DFT results

PBEsol on HSE06 geometries predicts that Ni at the Al position in wurtzite aluminum nitride (charge 0, spin 3/2, about C3v symmetry, nucleus: Al with 4 N at 1.88 to 1.90 Å, 3.11 Å from the atom with the most spin, mean of 6 alike) has a ²⁷Al C_Q of 1.33 MHz and a net unpaired spin inside the atomic Voronoi polyhedron of 0.010 electrons.
PBEsol on HSE06 geometries predicts that Ca at the Al position next to Ca at the Al position in alpha-aluminum oxide (charge -1, spin 1/2, about C1 symmetry, nucleus: Al with 6 O at 1.85 to 1.98 Å, 2.76 Å from the atom with the most spin) has a ²⁷Al C_Q of -2.85 MHz and a net unpaired spin inside the atomic Voronoi polyhedron of -0.003 electrons.